First-principles data

We ran PBEsol on r²SCAN+rVV10 geometries on an unsupported (0001)-oriented slab of 6 cation layers from the P-3m1 hexagonal polymorph of La2O3 (Miller indices w.r.t. a = 3.9, b = 3.9, c = 6.1 Å, 2 by 2 supercell, clean, 1 Y_La per 53 Å², dopants in the middle of the film) (remark: not checked against measurements) and found that its solution energy (taking up bixbyite Y2O3 and giving off hexagonal La2O3) is 0.363 eV per Y and its magnitude of the change on doping in the vacuum-level step is 0.12 eV.